First-principles data

## Gd1 K1 O3 Pd1 [C2/m, #12]
DFT (r2SCAN) results
net spin moment: 1.2 μB/atom

## Al1 Co1 Cu6 [P4/mmm, #123], V_Al[0], relative to the pure elements, supercell of 32 atoms
DFT-PBEsol results
formation enthalpy: 2.0 eV

## (111) Mo1 Zn3 surface [Pm-3m, #221], 8.8-Å-thick slab
DFT (r2SCAN) results
density of electronic states g(E) within roughly 0.2 eV on either side of the Fermi level: 0.585 states/eV per atom

## Hf1 Ni9 Si2 [P4/mmm, #123], V_Hf[0], 48-site supercell
r²SCAN+SOC results
density of electronic states g(E) within roughly 0.4 eV on either side of the Fermi level: 0.762 states/eV per atom

## Rb2KOCl [Cmcm], (100) surface, 8.2 Å film
r²SCAN+D4 results
ionization potential (IP): 1.7 eV

## As4 B1 Ga7 Sb4 [Amm2, #38], Ge_As (site 1 of 3), dopant: Ge, 25%
DFT (r2SCAN) results
unit cell dimension a: 4.048 Å
length of lattice vector b: 8.193 Å
c lattice constant: 23.43 Å
average distance from the impurity site to the 4 nearest atoms: 2.444 Å
relative variation of the volume per atom: -0.040 %

## Al5 N1 P4 [I-4, #82], V_Al[0] (next to 4 P), 30-site supercell
hybrid DFT (HSE06) results
average outward breathing displacement of the defect's nearest neighbours: -0.087 Å
largest displacement magnitude among host-lattice atoms: 0.089 Å

## AgCuIn2Te4 [I-42m]
PET-OMat-S (machine-learned potential) results
elastic stiffness c44: 22.21 GPa
highest Γ-point phonon frequency of the simulation cell: 164.3 cm-1
ν_VRH: 0.329
longitudinal acoustic velocity (polycrystalline average): 3.245 km/s
polycrystalline shear wave velocity: 1.639 km/s
elastic Debye temperature θD: 170.5 K

## Ca1 H1 Sb1 Zn1 [P3m1, #156], Zn_Ca[0], relative to the pure elements, supercell of 36 atoms
r²SCAN+D3(BJ)+SOC results
formation enthalpy: 3.9 eV

## (001) Au3 Ca2 Pd2 surface [C2/m, #12], 6.4-Å-thick slab
hybrid DFT (HSE06) results
remark: doubtful: it includes the strain energy of another functional's geometry
E_surf: 1.0 J/m²

## Au1 Sb1 Sn2 [R-3m, #166]
DFT-PBEsol results
unit cell dimension a: 4.192 Å
c lattice constant: 19.79 Å
mass density: 9.197 g/cm3
⟨dNN⟩: 2.879 Å
min. internuclear distance: 2.825 Å

## C2 F1 K1 O6 Pb2 [P63/mmc, #194], isolated sheet, 2-layer
vdW-DF-C09 results
EA: 2.3 eV

## Hf3GaN [Cmcm], neutral N vacancy, 30-atom cell, from the pure elements
hybrid DFT (HSE06) results
remark: doubtful: it includes the strain energy of another functional's geometry
formation enthalpy: 4.4 eV

## Cs2KMoF6 [Fm-3m], Ra substituting for Cs, 1 in 6
HSEsol results
remark: doubtful: the cell's symmetry or starting geometry may have kept it from a lower structure
calculated width of the largest electronic gap close to EF: 2.365 eV
calculated ε(lowest unoccupied) − ε(highest occupied): 0.000 eV

## Mo6 W1 [I4/mmm, #139]
DFT-PBEsol results
remark: without LO-TO splitting
highest Γ-point phonon frequency: 255 cm-1

## NbW3S3Se5 [Pm], neutral Se vacancy (site 1 of 5), 24-atom cell
GFN1-xTB (tight binding) results
remark: doubtful: the average over energy may be far from the value at the Fermi level itself, and can even change the other way
density of electronic states g(E) within roughly 0.4 eV on either side of the Fermi level: 0.194 states/eV per atom

## Ta13W3 [Amm2], neutral H interstitial, 32-atom cell
HSE03 results
density of electronic states g(E) within roughly 0.4 eV on either side of the Fermi level: 0.934 states/eV per atom

## chalcopyrite zinc tin arsenide, Ge_As, substituted fraction x = 1/16
MACE-MPA-0 (machine-learned potential) results
energy of substitution: 0.7 eV

## (110) Ca4 Mg1 surface [P-421c, #114], 9.9-Å-thick slab
DFT (r2SCAN) results
E_surf: 0.5 J/m²

## MgYCuP2 [P3m1], (11-20) surface, 8.0 Å film
hybrid DFT (HSE06) results
EA: 2.9 eV

## Nb1 Ta1 Ti1 [P3m1, #156], W_Ti, substituted fraction x = 1/9
DFT (r2SCAN) results
unit cell dimension a: 4.637 Å
c lattice constant: 2.841 Å
average distance from the impurity site to the 14 nearest atoms: 3.002 Å
relative variation of the volume per atom: -0.320 %

## Ga1 Rh5 S8 [I-4m2, #119], V_Rh[0] (4-fold site), relative to the pure elements, supercell of 28 atoms
hybrid DFT (HSE06) results
remark: doubtful: it includes the strain energy of another functional's geometry
formation enthalpy: -0.4 eV

## (001) Mo1 Rh1 Ti3 surface [Cmcm, #63], 8.8-Å-thick slab
r²SCAN+SOC results
density of electronic states g(E) within roughly 0.2 eV on either side of the Fermi level: 0.851 states/eV per atom

## Mg5 N8 Ta3 [R-3m, #166]
DFT (LDA) results
density of electronic states g(E) within roughly 0.4 eV on either side of the Fermi level: 0.152 states/eV per atom